Calculated properties

HSE06 on r2SCAN geometries predicts that an O atom (bonded to 2 In and 1 Zn at 1.88 to 2.08 Å) in low-density non-crystalline InGaZnO4 (mass density 5.24 g/cm³) (melt-quench model no. 8, without defects) (remark: such values missed their lab check; a learned potential made the glass) has a ¹⁷O quadrupolar coupling constant C_Q of 5.79 MHz.

ωB97X-D3(BJ) predicts that the reactant complex of the gas-phase oxidative addition Ru(cymene) + HCl → RuH(cymene)Cl (triplet; cymene: p-cymene) has a net charge of the first reactant fragment from Hirshfeld population analysis of -0.14 e and an integrated spin density on the atoms of reactant 1 of 1.92.

r2SCAN+rVV10//rev-vdW-DF2 predicts that the reaction Ti(N(CH3)2)2Cl2* + AlH2* → Ti(N(CH3)2)2Cl* + AlH2Cl* on Al-terminated Al3Ti(110) (remark: the same calculation in rev-vdW-DF2 missed its lab check) has an Ea relative to separately adsorbed reactants of 0.53 eV.

rev-vdW-DF2//r2SCAN+rVV10 predicts that the reaction H* + H* → H2(g) (recombinative desorption) at neighbouring atoms of two dimers in one row (Si-H and Si-H) on H-terminated Si0.75Ge0.25(001)-(2×1) at the in-plane lattice parameter of Si (−1.0% strain) (2.36 nm² simulation cell) (remark: r2SCAN+rVV10 missed its lab check on barriers; one random arrangement of the alloy) has an Ea of 2.10 eV, an Ea,rev (from adsorbed products) of -0.09 eV and a ΔE‡_overall, largest rise from any state to a subsequent one, desorption step included of 2.27 eV.

r2SCAN+rVV10 predicts that Sn(iPr)(NMe2)3 adsorbed on α-cristobalite SiO2(101) with 4.9 single silanols per nm² (coverage 0.61 per nm², intact) (remark: at best metastable, as a reacted form is lower in r2SCAN+rVV10) has an E_def,surf of 0.51 eV, an energy cost of distorting the adsorbate from its free geometry to its adsorbed geometry of 0.09 eV, an E_int between the deformed adsorbate and surface of -1.73 eV and a nonlocal correlation contribution to the adsorption energy (dispersion) of -0.44 eV.

transition-state theory on r2SCAN+rVV10 gives the reaction [C2H3O2]* + Hf(NEtMe)4 → NEtMe* + [C2H3O2]Hf(NEtMe)3* (Hf(NEtMe)4 = tetrakis(ethylmethylamido)hafnium) at a full inhibitor layer of acetic acid (bound by AcOH → C2H3O2* + ½ H2; 7.4 per nm²) on clean (110) facet of W (10 Pa gas pressure, 1.48 nm² cell) (remark: not checked against measurements; a surface atom is drawn up, over an unknown barrier; from a constrained structure, not a true saddle; with estimated vibrations) a log10 of the prefactor of the reaction from the adsorbed state in s⁻¹ at 250 °C of 9.4 and a log10 of the rate constant from the adsorbed state in s⁻¹ at 250 °C of -68.0.

RPBE on rescaled r2SCAN geometries predicts that a free-standing 1.76 nm thick (11-20) film of Ru (space group P63/mmc) (13 atomic layers) (remark: functionals differ widely on its moments) has a density of states at the Fermi level of 1.02 states/(eV atom).

r2SCAN+rVV10//rev-vdW-DF2 predicts that CH3CH2C(O)CCCHCHCH* + O* -> CH3CH2C(O)CCCHCHC* + OH* on Mo (321) (remark: not checked against measurements) has a ΔEr (each adsorbed species calculated separately) of 0.24 eV.

DFT (r2SCAN) predicts that ZrO2 in the tetragonal P42/nmc structure with Ta replacing 3.12% of the cations and N replacing 1.56% of the anions (zero stress, one Zr31TaO63N special quasirandom structure (SQS)) (remark: not checked against measurements) has an orientationally averaged ε∞ of 5.14.

r2SCAN+rVV10 predicts that a neutral B atom on Ge's site in Ge(001)-(2×1):Cl (1.28 nm² simulation cell) (remark: this method missed its lab check) has an energy change on moving the atom from the ninth layer to the top layer of -0.04 eV, a second-layer (first subsurface layer) segregation energy, referenced to the ninth layer, negative if favourable of -0.01 eV, a segregation energy to the 3rd atomic layer from the 9th, between the dimer rows (negative = energetically favored) of 0.25 eV, a third-layer segregation energy under a dimer row, referenced to the ninth layer, negative if favourable of -0.02 eV, a fourth-layer segregation energy between the dimer rows, referenced to the ninth layer, negative if favourable of 0.18 eV and a segregation energy from the ninth to the fourth atomic layer (under a dimer row), negative if favourable of -0.12 eV.

r2SCAN on r2SCAN+rVV10 geometries gives a surface N atom (bonded to 2 H, and to O of the adsorbate; donating an H bond to N; 0.5 Å above the adsorbate-free surface's top heavy atom) beside reacted atomic O (turned into H2NO (with NH2 from the slab, on Si)) on β-Si3N4(10-10) with 4.5 NH2 and 4.5 NH per nm² (coverage 0.76 per nm²) (remark: other products may be lower; less sure, as electrons probably drifted into a level that the hole pulls down) a final-state partial charge on N from Bader analysis, including the charge of the core hole of -0.79 e.

DFT (PBEsol) gives the band of the Si-H stretch of SiH bonded to three Si (one mode per cell) at the reacting site after the step NH3(g) → NH2* + H* (at the two atoms of one dimer (bare Si and bare Si)) on (2×1) reconstruction of clean Si(001) (slab model with a cell area of 2.4 nm²) (remark: the product may have lower forms) a harmonic normal-mode frequency of 2092 cm-1.

harmonic transition-state theory on rev-vdW-DF2 gives the reaction CCC* → C2* + C* on Si-terminated tetragonal MoSi2(112) (remark: this method missed its lab check on barriers; the surface itself rearranges) a log10 of the forward rate constant in s⁻¹ at 200 °C of -5.2, a log10 of the forward rate constant in s⁻¹ at 300 °C of -2.0, a log10 of the forward rate constant in s⁻¹ at 400 °C of 0.2 and a log₁₀(k_−1/s⁻¹), reverse step, per site with θ = 1 for each reacting adsorbate, T = 300 °C of 7.5.

optB88-vdW//rev-vdW-DF2 predicts that loss of one H atom from adsorbed CH3OH to the surface, forming CH2OH* and H*, on Si-terminated Mo5Si3(110) (remark: not checked against measurements) has a ΔEr (each adsorbed species calculated separately) of -0.18 eV.

transition-state theory on optB88-vdW//r2SCAN+rVV10 gives MoO2Cl2 adsorbed on a full inhibitor layer of butanethiol (bound by BuSH → C4H9S* + ½ H2; 5.4 per nm²), less one molecule per cell, on clean (111) facet of Pt (10 Pa gas pressure, 1.67 nm² cell) (remark: not checked against measurements; it binds more strongly between the inhibitors; rates may be too high at low temperature; the adsorbed precursor is ionized, so this holds only at about one per cell; with estimated vibrations) a log10 of the equilibrium site occupancy (fraction of sites) by the intact molecule at 400 °C, neglecting reactions of -3.8.

CCSD(T)//PBE0-D3(BJ) predicts that the gas-phase reaction GeH3(iBu) → GeH4 + Me2C=CH2 (remark: not checked against measurements) has a one-step enthalpy of the transition state relative to the reactants at 298 K of 376.7 kJ mol⁻¹.

RPBE//r2SCAN+rVV10 gives the reaction NH3(g) + H* → NH2* + H2(g) (exchange with a surface group; the two bonds swap partners) at a surface Si atom on H-covered 4H-SiC(0001) (0.98 nm² cell) (remark: not checked against measurements) an adsorption energy before reaction (negative if bound) of 0.04 eV, an energy change on going from the separated reactants to the separated products of -0.13 eV, an energy of reaction from isolated reactants to adsorbed products, before any product desorbs of -0.13 eV and an energy cost of desorbing the gaseous product from the surface of 0.00 eV.

r2SCAN on HSE06 geometries predicts that a substitutional Cr impurity at the Al site in corundum (aluminum oxide) (charge 0, spin 3/2, about C3 symmetry, nucleus: O with 3 Al at 1.85 to 1.99 Å and 1 Cr at 1.99 Å, 1.99 Å from the atom with the most spin, mean of 3 alike) has an electric quadrupole interaction constant eQV_zz/h of O-17 of 2.35 MHz and a Voronoi spin population of the atom of 0.019 electrons.

HSE06 ΔSCF on r2SCAN geometries gives an O atom (neighbours Ga at 1.95 Å (which has 5 O), Ga at 2.09 Å (5 O), In at 2.13 Å (4 O), In at 2.32 Å (6 O); 2.85 Å from the defect) at interstitial H (charge -1; as H on metal; nearest metals In at 1.8 Å, In at 2.6 Å, In at 3.2 Å, In at 3.4 Å and Ga at 3.4 Å) in amorphous In-Ga-Zn oxide (In:Ga:Zn = 1:2:1) (remark: not checked against measurements; a learned potential made the glass; usually not the lowest form at this charge; without the cell's charged background, about 0.2 eV higher per unit of positive charge) a ΔBE(O 1s) relative to the O mean in the defect-free film of -0.17 eV.

PBEsol (partly with r2SCAN force constants) + T-matrix and Boltzmann transport gives W on Al's site in wurtzite AlN (space group P63mc) (charge +3, no free-carrier scattering, 1e20 defects/cm³, averaged over directions) (remark: the same calculation in r2SCAN missed its lab check on dopants that give free carriers; the defect's scattering is probably a little low) a lattice thermal conductivity κL at 300 K for a boundary mean free path of 20 nm of 23.3 W/m·K, a lattice thermal conductivity κL at 300 K for a boundary mean free path of 100 nm of 40.3 W/m·K and a lattice thermal conductivity κL at 300 K for a boundary mean free path of 1000 nm of 54.9 W/m·K.

r2SCAN+rVV10 gives one Ne atom in hydrogenated amorphous silicon carbide (a-SiC:H, 42 at.% H, Si40C44H60 cell) (bottleneck geometry for a single cell: centre to nearest atom of the empty glass 1.71 Å, shortest guest–glass separation Ne···H 1.93 Å) (remark: not checked against measurements; the glass is a bond-switching model) a gas permeation barrier, taken as the maximum insertion energy along the easiest path through the glass with respect to the free gas of 0.46 eV, a bottleneck energy of the easiest diffusion path through the glass, relative to the most stable site of 0.56 eV and a change in the permeation barrier due to zero-point motion of 0.03 eV.

rev-vdW-DF2 predicts that I2 adsorbate on Al3Ta(110), Al-terminated (remark: this method missed its lab check on binding energies; some starts fell apart, so it may be short-lived) has an adsorption Gibbs free energy ΔG_ads(T, p) at T = 200 °C and p = 10 Pa, harmonic approximation of -0.31 eV, an adsorption Gibbs free energy ΔG_ads(T, p) at T = 300 °C and p = 10 Pa, harmonic approximation of -0.07 eV and an adsorption Gibbs free energy ΔG_ads(T, p) at T = 400 °C and p = 10 Pa, harmonic approximation of 0.15 eV.

DD-PBE0 on r2SCAN geometries predicts that amorphous SiO2 (densified) containing one interstitial Al atom (in charge state +1, mean value across supercells) (remark: not checked against measurements; the glass is a bond-switching model) has a migration barrier over 10 Å from the lowest-energy site of 2.76 eV.

LAK on r2SCAN geometries predicts that an O atom (bonded to 3 In and 1 Zn at 1.96 to 2.34 Å) in amorphous indium-zinc oxide (1:1 In:Zn) (melt-quench model no. 4, without defects) (remark: such values missed their lab check; a learned potential made the glass) has a ¹⁷O quadrupolar coupling constant C_Q of 2.77 MHz.